Computed values

* gaseous Cr(OAc)3⁺, triplet, cation of: tris(acetato)chromium: ωB97X-D3(BJ) zero-point vibrational energy 4.242 eV
* gaseous CrO2Et2⁻, doublet, anion of: diethyldioxochromium: ωB97X-D3(BJ) zero-point vibrational energy 3.683 eV
* gaseous V(tBu)Cl3⁺, triplet, rearranged, cation of: (tert-butyl)trichlorovanadium: ωB97X-D3(BJ) zero-point vibrational energy 3.450 eV
* gaseous Sc(OH)(OiPr)2⁻, doublet, anion of: hydroxodiisopropoxoscandium: ωB97X-D3(BJ) zero-point vibrational energy 5.629 eV
* gaseous VCl3(NEt2)⁺, singlet, cation of: trichloro(diethylamido)vanadium: ωB97X-D3(BJ) (remark: the ion is at best metastable) zero-point vibrational energy 3.957 eV
* gaseous Sb(SiMe3)Cl2⁺, doublet, cation of: dichloro(trimethylsilyl)antimony: ωB97X-D3(BJ) zero-point vibrational energy 3.109 eV
* gaseous Si(allyl)(OMe)3⁺, doublet, cation of: (allyl)trimethoxysilane: ωB97X-D3(BJ) zero-point vibrational energy 5.439 eV
* gaseous SbCl3(thf)⁻, doublet, in loosely held pieces, anion of: trichloro(tetrahydrofuran)antimony: ωB97X-D3(BJ) zero-point vibrational energy 3.308 eV
* gaseous Zr(SiMe3)(OMe)3, name: trimethoxo(trimethylsilyl)zirconium: ωB97X-D3(BJ) zero-point vibrational energy 6.426 eV
* gaseous Pt(OH)(dmap), name: (1-dimethylamino-2-propoxo)(hydroxo)platinum: ωB97X-D3(BJ) zero-point vibrational energy 5.142 eV
* gaseous ScCl3(PMe3)⁺, doublet, cation of: trichloro(trimethylphosphine)scandium: ωB97X-D3(BJ) zero-point vibrational energy 3.227 eV
* gaseous PMe2(tBu), name: (tert-butyl)dimethylphosphine: ωB97X-D3(BJ) zero-point vibrational energy 5.413 eV
* gaseous Mg(OH)(Me-amd), name: (N,N'-dimethylacetamidinato)(hydroxo)magnesium: ωB97X-D3(BJ) zero-point vibrational energy 3.933 eV
* gaseous GaCl2(hmds), name: (bis(trimethylsilyl)amido)dichlorogallium: ωB97X-D3(BJ) zero-point vibrational energy 6.340 eV
* gaseous Y(OH)(OiPr)2⁺, doublet, cation of: hydroxodiisopropoxoyttrium: ωB97X-D3(BJ) zero-point vibrational energy 5.652 eV
* gaseous Sb(SMe)3, name: tris(methanethiolato)antimony: ωB97X-D3(BJ) zero-point vibrational energy 3.223 eV